| Crystal | Space group | System | Theory | Remark | Result |
|---|---|---|---|---|---|
| V2MgCaP4 | P4/mmm, No. 123 | - | GGA-PBEsol | - | net magnetic moment μ 0.24 μB per atom |
| Pb6Ir3Eu | Cmcm, No. 63 | - | PBE+U | - | atomic volume 26.1 A^3/atom |
| RuNbO4 | Cmmm, No. 65 | (010) biaxial strain, ε_∥ = +1%, ε_⊥ = 0 | r²SCAN | - | elastic strain energy 4.535 meV atom⁻¹; mean in-plane stress σ_∥ (positive = tensile) 6.827 GPa |
| ZrNb2Co2Pd7 | Pmmn | - | GGA-PBE | - | formation energy from the elements -0.40 eV/atom |
| VSmP4 | Pbam, No. 55 | - | GGA-PBE | - | lattice constant a 8.746 Å; unit cell dimension b 13.35 Å; c 3.638 Å |
| ordered Sc0.5Al0.5N | P3m1, No. 156 | - | GGA-PBEsol | - | atomic volume 12.3 A^3/atom |
| MnFePdNi5 | P4/mmm | - | WC | doubtful: it includes the strain energy of another functional's geometry | formation energy from the elements -0.08 eV/atom |
| AlPSe4 | I222, No. 23 | in the unit cell of AlPS4 | DFT-LDA | - | calculated direct band gap 0.990 eV |